Simulation summary

Q: What does MS-PBEl give for neutral Cu_Al (site 2 of 3) in orthorhombic Al4Cu2NiIr (#35) (32-atom supercell)?
A: The density of states within about 0.4 eV of the Fermi level is 0.231 states/eV per atom.

Q: What does HSE give for neutral V_Hf (site 4 of 4) in triclinic ordered Hf1.25Zr0.25Ti0.5N (#1) (36-atom supercell)?
A: The density of states within about 0.4 eV of the Fermi level is 0.377 states/eV per atom.

Task: estimate the HSE result for Co3Ni3Cu4 (P3m1).
Answer: density of states within about 0.4 eV of the Fermi level 0.333 states/eV per atom, spin polarisation near the Fermi level -31.10 % and largest spin moment on one atom 2.155 μB

Q: What does HISS give for neutral Sn_As (site 1 of 2) in orthorhombic Sn4As3S (#65) (32-atom supercell)?
A: The density of states within about 0.4 eV of the Fermi level is 0.346 states/eV per atom.